First-principles data

rhombohedral BiKSSe [R3m, rhombohedral] / GGA-PBEsol / elastic stiffness constant C33: 58.85 GPa / elastic stiffness constant C44: 24.88 GPa / Poisson's ratio (Hill): 0.257 / polycrystalline P-wave velocity: 3.594 km s⁻¹ / S-wave velocity of the polycrystalline material: 2.055 km s⁻¹ / Debye temperature ΘD from the average sound velocity: 223.5 K
trigonal N3Y2Zr [P-3m1, trigonal] / GGA-PBEsol / elastic stiffness constant C33: 391.6 GPa / elastic stiffness constant C44: 156.6 GPa / directionally averaged bare plasma frequency: 4.834 eV / intraband plasma frequency ωp (E ∥ ab): 5.236 eV / Drude plasma frequency for light polarized along c: 3.908 eV / directionally averaged resistivity–mean free path product: 17.11 10⁻¹⁶ Ω m²
tetragonal BMg2Pd2Pt4 [I4/mmm, tetragonal] / GGA-PBEsol / elastic stiffness constant C33: 256.7 GPa / elastic stiffness constant C44: 62.19 GPa / Poisson's ratio (Hill): 0.347 / polycrystalline P-wave velocity: 4.552 km s⁻¹ / S-wave velocity of the polycrystalline material: 2.203 km s⁻¹ / Debye temperature ΘD from the average sound velocity: 302.9 K
Pt3Se4Te2 [P3m1] / rVV10 / elastic stiffness constant C33: 49.47 GPa / elastic stiffness constant C44: 25.86 GPa / Poisson's ratio (Hill): 0.275
rhombohedral CuLuO2 [R-3m, rhombohedral] / GGA-PBEsol / elastic stiffness constant C33: 319.1 GPa / elastic stiffness constant C44: 13.89 GPa / Poisson's ratio (Hill): 0.373
rhombohedral CdSSeSr [R3m, rhombohedral] / GGA-PBEsol / elastic stiffness constant C33: 86.51 GPa / elastic stiffness constant C44: 23.98 GPa / Poisson's ratio (Hill): 0.339 / polycrystalline P-wave velocity: 4.080 km s⁻¹ / S-wave velocity of the polycrystalline material: 2.012 km s⁻¹ / Debye temperature ΘD from the average sound velocity: 232.2 K
tetragonal AuMg4Sn [I422, tetragonal] / GGA-PBEsol / elastic stiffness constant C33: 71.13 GPa / elastic stiffness constant C44: 9.19 GPa / Poisson's ratio (Hill): 0.408 / polycrystalline P-wave velocity: 3.586 km s⁻¹ / S-wave velocity of the polycrystalline material: 1.414 km s⁻¹ / Debye temperature ΘD from the average sound velocity: 170.8 K
hexagonal CNbSnTi [P6_3mc, hexagonal] / GGA-PBEsol / elastic stiffness constant C33: 290.1 GPa / elastic stiffness constant C44: 111.3 GPa / Poisson's ratio (Hill): 0.270 / polycrystalline P-wave velocity: 6.169 km s⁻¹ / S-wave velocity of the polycrystalline material: 3.461 km s⁻¹ / Debye temperature ΘD from the average sound velocity: 465.7 K